PtZrMg in P-62m, No. 189 | GGA-PBEsol | volume per atom: 18.5 Å3/atom
Mn2Se3 in P21/m, No. 11 | r²SCAN | total magnetic moment per atom: 1.60 μB per atom